second transition state in the aqueous cleavage of the B-N bond of B(NH2)(OH)-NHB(NH2)2 (a cluster model of boron nitride) by OH⁻, 3 further explicit waters, etchant at 1 mol/L, associative path; at this point: H transfer | B3LYP-D4/C-PCM | B-N distance (bond to the leaving group): 1.601 Å | magnitude of the imaginary frequency: 978 cm-1
a-InGaZnO4, O atom (bonded to 2 Ga and 1 Zn; 3.23 Å from the defect) at an O vacancy (charge 0; the missing O was bonded to 1 Ga and 2 Zn; nearest metals Zn at 1.8 Å, Zn at 2.4 Å, Ga at 3.5 Å, Zn at 3.6 Å and Zn at 3.6 Å) | DFT-r2SCAN (remark: not checked against measurements; a learned potential made the glass; it may ionize in a larger cell; includes a lasting rearrangement of the glass; with the core hole its sign may differ) | initial-state O 1s binding-energy shift (relative to its element's mean in the defect-free film): -0.24 eV | initial-state O 1s binding-energy shift (relative to the same atom without the defect): -0.61 eV
the aqueous cleavage of the Si-Cl bond of SiCl2(OH)-Cl by water, 3 further explicit waters, in pure water, associative path | ωB97M-V/SMD//B3LYP-D4 (remark: this method missed its lab check; in ωB97M-V/SMD it lies below a neighboring minimum, so is no barrier from that side) | Gibbs energy of the second transition state relative to the separated reactants (H transfer, 25 °C): 15.3 kJ/mol
oxygen vacancy near the Al2O3/Al0.25Ga0.75N(0001) interface, 2.9 Å from the N-face Al0.25Ga0.75N (000-1) interface (interface 2) into the amorphous Al2O3, bonded to 3 Al | DFT-HSE06 (remark: one site in one model) | net spin moment (charge state +1): 1 μB | shortest distance across the vacancy, Al-Al (charge state +1): 2.83 Å | largest Hirshfeld spin of one atom, on Al (charge state +1): 0.33 μB
B4 zinc oxide, (N_O–v_O) defect complex, charge +2, spin 1/2, about Cs symmetry, nucleus: Zn with 1 N at 1.88 Å and 2 O at 1.89 Å, 1.88 Å from the atom with the most spin | DFT-HSE06 (remark: the isotropic part lacks core polarization) | isotropic ⁶⁷Zn hyperfine coupling a: -36.5 MHz | axial ⁶⁷Zn hyperfine coupling b (A∥ = a + 2b): -3.38 MHz
2×1-reconstructed Si(100) slab with both atoms of every dimer singly Cl-terminated, surface Si atom (bonded to Cl and 2 Si, and to N of the adsorbate; 1.5 Å below the adsorbate-free surface's top heavy atom) beside reacted NF3 (split into N (on Si) and 3 × F (on Si)), surface coverage 0.85 nm⁻² | r2SCAN on r2SCAN+rVV10 geometries (remark: other products may be lower) | Bader charge of Si (ground state): 1.84 e | Bader charge of Si (with the core hole, counting its charge): 0.81 e
regular Ga-O bonding site near the all-amorphous interface of Al2O3 on InGa3Zn2O8, 1.3 Å into the amorphous Al2O3 from interface 1, total charge 0, reaction: among the atoms of Ga-O + H2, a step that breaks H-H and forms O-H and Al-H | RPBE (remark: one path at one site in one model; not checked against measurements) | reaction energy (final less initial state): 0.83 eV
reaction RuO(EtCp)* → Ru(EtCp)* + O* on Ru(10-15) | r2SCAN+rVV10//rev-vdW-DF2 (remark: this method puts whole depositions too far uphill) | reaction energy (each species adsorbed separately): -0.88 eV
H interstitial in amorphous In-Ga-O (In:Ga = 1:5), charge: -1, H–Ga bond: 1.57 Å, nearest O to H: 2.44 Å | DFT-r2SCAN (remark: a learned potential made the glass; this method's wavenumbers just missed their lab check) | highest harmonic wavenumber of H: 1847 cm-1 | Bader charge of H: -0.44 e
single Ta adatom at a densely packed step edge of W(110) | r2SCAN+rVV10 (remark: this method missed its lab check on metal adatoms; the slab's magnetism may be an artefact) | adsorption energy at the step's foot, from the free atom (negative if bound): -8.314 eV
cuprite (cuprous oxide), Zn_Cu defect | DFT-HSE06 (remark: this method missed its lab check on levels) | zero phonon line (hole capture at charge 0): 1.37 eV | relaxation energy (hole capture at charge 0): 0.31 eV | mean phonon energy (hole capture at charge 0): 42 meV | classical barrier to nonradiative capture (hole capture at charge 0): 0.90 eV | emission peak if radiative (hole capture at charge 0): 1.06 eV | emission width at 300 K (hole capture at charge 0): 0.33 eV
monoclinic P21/c Hf0.5Zr0.5O2 with 18.8% cation-site Sb doping and 4.69% of O sites vacant for charge compensation, zero stress, one Hf13Zr13Sb6O61 special quasirandom structure (SQS) | r2SCAN+rVV10 | effective coordination number of Sb: 4.0 | mean bond length of Sb: 2.090 Å | effective coordination number of Hf: 6.4 | mean bond length of Hf: 2.116 Å | effective coordination number of Zr: 6.5 | mean bond length of Zr: 2.141 Å
third transition state (TS3) in the mechanism by which NH3 breaks the Si–O bond of Si(OH)2F-OSiH3 (a cluster representing SiO2) in water, 3 further explicit waters, etchant at 1 mol/L, associative path; at this point: 3 H transfers | B3LYP-D4/C-PCM | Si-O distance (bond to the leaving group): 1.806 Å | magnitude of the imaginary frequency: 610 cm-1
a-InGaZnO (In:Ga:Zn = 5:1:6), O atom (bonded to 3 In; 3.02 Å from the defect) at an O vacancy holding two H (charge 0; as two H on metals; the missing O was bonded to 1 In, 1 Ga and 1 Zn; nearest metals Zn at 1.9 Å, Ga at 1.9 Å, In at 2.3 Å, Zn at 3.4 Å and Zn at 3.5 Å) | LAK on r2SCAN geometries (remark: such values missed their lab check; a learned potential made the glass) | quadrupole coupling C_Q of ¹⁷O: 3.03 MHz
tetragonal (P42/nmc) Hf0.5Zr0.5O2 with Gd on 6.25% of the cation sites and Ta on 6.25% of the cation sites, stress-free, one quasi-random Hf14Zr14Gd2Ta2O64 cell | r2SCAN+rVV10 (remark: this method missed its lab check; linear only in small fields) | mean static permittivity (at fixed strain): 52.6 | lowest principal static permittivity (at fixed strain): 20.2 | middle principal static permittivity (at fixed strain): 63.8 | highest principal static permittivity (at fixed strain): 73.8
gas-phase dissociation Rh(acac)(chd) → Rh(acac) + chd, acac: acetylacetonato, chd: 1,3-cyclohexadiene | PBE0-D3(BJ)//ωB97X-D3(BJ) (remark: not checked against measurements; a ground state's spin is unsure) | bond dissociation energy at 0 K: 3.19 eV